- orthorhombic Sr2HfTiO6 (Pmm2), (001)-plane biaxial strain: +2.4%, cell clamped out of plane: GGA-PBEsol avg. NN distance r_NN 2.106 Å, d_min(Ti–first shell) 1.828 Å, maximum first-shell bond length around titanium 2.230 Å
- InGaSe2 (R3m), on the lattice of InGaS2: PBE+D3(BJ) avg. NN distance r_NN 2.515 Å, mean distance between the selenium site and the 3 closest atoms 2.518 Å
- monoclinic In4Se3S (Cm), (100)-plane biaxial strain: +3%, cell clamped out of plane: PBE+D3(BJ) avg. NN distance r_NN 2.647 Å, d_min(Se–first shell) 2.683 Å, maximum first-shell bond length around selenium 2.703 Å
- rhombohedral Fe2Co4InSb (R-3m), [11-20]–[1-100] shear strain: +2.25%: GGA-PBE avg. NN distance r_NN 2.551 Å, d_min(Fe–first shell) 2.532 Å, maximum first-shell bond length around iron 3.054 Å
- cubic YN (Fm-3m), keeping the LuN lattice: r²SCAN avg. NN distance r_NN 2.375 Å, mean distance between the yttrium site and the 6 closest atoms 2.375 Å
- orthorhombic Ru2CoNiAl4 (Cmmm), (001)-plane biaxial strain: -3%, cell clamped out of plane: r²SCAN avg. NN distance r_NN 2.465 Å, d_min(Al–first shell) 2.451 Å, maximum first-shell bond length around aluminum 2.945 Å
- orthorhombic GeSi3O8 (Immm), [010]–[100] shear strain: +2.25%: GGA-PBEsol avg. NN distance r_NN 1.776 Å, d_min(Si–first shell) 1.747 Å, maximum first-shell bond length around silicon 1.867 Å
- orthorhombic SnSi4Ge5 (Imm2), (001)-plane biaxial strain: +2%, cell clamped out of plane: r²SCAN avg. NN distance r_NN 2.449 Å, d_min(Si–first shell) 2.425 Å, maximum first-shell bond length around silicon 2.462 Å
- NiO2, ultrathin sheet, in-plane ε_xx = ε_yy = +3%: GGA-PBEsol avg. NN distance r_NN 1.884 Å, thickness excluding van der Waals radii 1.795 Å, d_min(Ni–first shell) 1.884 Å, maximum first-shell bond length around nickel 1.884 Å
- SnZnSSe, ultrathin sheet: LDA avg. NN distance r_NN 2.375 Å, thickness excluding van der Waals radii 2.600 Å, unit-cell parameter a 3.883 Å, unit-cell edge length b 4.496 Å, mean distance between the zinc site and the 3 closest atoms 2.290 Å
- trigonal Al5InN6 (P-3m1), [1-100]–[0001] shear strain: +1.8%: LDA avg. NN distance r_NN 2.032 Å, d_min(N–first shell) 1.998 Å, maximum first-shell bond length around nitrogen 2.255 Å
- tetragonal BaSrSi4 (I-4m2), (001)-plane biaxial strain: +1.5%, cell clamped out of plane: GGA-PBEsol avg. NN distance r_NN 2.646 Å, d_min(Si–first shell) 2.317 Å, maximum first-shell bond length around silicon 2.549 Å